Fe3Pt [P63/mmc], (0001) surface, 10.6 Å film by DFT-PBEsol (remark: doubtful) => spin polarization ratio near the Fermi energy -41.60 %
LaCo4Al [P-6m2], Ge substituting for Al, 1 in 6 by DFT-PBEsol => electronic DOS in a window of about ±0.4 eV centered on the Fermi energy 1.179 states/eV per atom, spin polarization ratio near the Fermi energy -53.98 %, total spin moment per cell 23.27 Bohr magnetons, maximum spin magnetic moment on a single atom 1.424 Bohr magnetons
MnCrVTi(1 1 0) surface [P4mm, #99], slab thickness = 4.1 Å by HSE12s => calculated bandgap energy 0.00 eV
PbCsCl2Br(1 0 1) surface [P4/mbm, #127], slab thickness = 9.4 Å by hybrid DFT (HSE06) => CBM depth below vacuum 2.41 eV
Hf4ScN4(0 0 1) surface [I4/m, #87], slab thickness = 9.0 Å by DFT-PBEsol => calculated bandgap energy 0.00 eV
Mg3ZrPd4 [P4/mmm], neutral Zr-on-Pd antisite (8-fold site), 32-atom cell by DFT-PBEsol => electronic DOS in a window of about ±0.4 eV centered on the Fermi energy 0.568 states/eV per atom
Cu2PtFe [I-4m2, #119] by DFT-PBEsol => C12 173.4 GPa, C13 175.3 GPa, C33 258.3 GPa, C44 97.02 GPa, maximum spin magnetic moment on a single atom 2.942 Bohr magnetons, Poisson's ratio (Voigt–Reuss–Hill average) 0.350
TaO2 (tantalum(IV) oxide) [P2_1/c, #14], (0 1 0) slab, slab thickness = 7.2 Å by optB88-vdW => CBM depth below vacuum 4.13 eV
Fr2RbLuF6 [Fm-3m] by DFT-PBEsol => volume per atom 22.0 Å³ per atom
Al2PdPtLa(1 0 0) surface [P4/nmm, #129], slab thickness = 4.4 Å by PET-MAD-S 1.6 (machine-learned potential) => surface energy σ 1.30 J m⁻²
ZrScPSe(11-20) surface [R3m, #160], slab thickness = 9.2 Å by r2SCAN+rVV10 => workfunction 3.51 eV
CsCl-type cobalt monosilicide, Li-on-Si substitution, substitution level 1/16 by DFT (r2SCAN) => electronic DOS in a window of about ±0.4 eV centered on the Fermi energy 0.190 states/eV per atom, spin polarization ratio near the Fermi energy 17.89 %, total spin moment per cell 13.38 Bohr magnetons, maximum spin magnetic moment on a single atom 0.927 Bohr magnetons
ZnCd5S3Te3 [Cm, #8] by PBE0 => calculated widest DOS gap near the Fermi level E_F 2.128 eV, calculated HOMO-LUMO energy gap ΔE_HL 2.128 eV
Ga2Sr2BaSi2(1 0 0) surface [Immm, #71], slab thickness = 10.4 Å by hybrid DFT (HSE06) (remark: doubtful: it includes the strain energy of another functional's geometry) => surface energy σ 0.88 J m⁻²
Hf4O [R-3, #148], neutral interstitial H atom, supercell of 30 atoms, under oxygen-rich conditions by AM05 (remark: doubtful: it includes the strain energy of another functional's geometry) => formation energy -0.40 eV
Rh6Ta7 [R-3m, #166] by PET-MAD-S 1.6 (machine-learned potential) => formation energy from the elements -0.47 eV/atom
TlCNS(0 1 0) surface [Pbcm, #57], slab thickness = 13.3 Å by TM => CBM depth below vacuum 3.52 eV
TiZrN(0 1 0) surface [C2/m, #12], slab thickness = 9.5 Å by rMS-RPBEl => workfunction 2.93 eV
GaNiPdBa [R3m, #160] by vdW-DF-cx => electronic DOS in a window of about ±0.2 eV centered on the Fermi energy 0.528 states/eV per atom, average Fermi velocity 4.325 10⁵ m/s
CrV(0 1 0) surface [Cmmm, #65], slab thickness = 8.3 Å by DFT-PBEsol => calculated bandgap energy 0.00 eV
Mg3Y2Cu [P63/mmc], (10-10) surface, 15.2 Å film by DFT (r2SCAN) => workfunction 3.34 eV
Ga5N3S3 [Pmm2, #25] by DFT (r2SCAN) => crystal density 4.874 g/cm³, mean distance to the closest neighbouring atom 2.053 Å, unit cell dimension a 3.375 Å, b lattice parameter 10.28 Å, c-axis lattice parameter 4.782 Å, avg. distance from S to its 2 NNs 2.245 Å
Co4N (tetracobalt nitride) [Pm-3m, #221], Mg-on-Co substitution (12-fold site), 3.12% Mg substitution by hybrid DFT (HSE06) (remark: doubtful: the cells may be in different spin or electronic states, so their differences needn't come from the stated change) => total spin moment per cell 55.25 Bohr magnetons, maximum spin magnetic moment on a single atom 2.128 Bohr magnetons
Hg6CdMgSe8 [Amm2, #38] by TASK => calculated widest DOS gap near the Fermi level E_F 0.368 eV, calculated HOMO-LUMO energy gap ΔE_HL 0.368 eV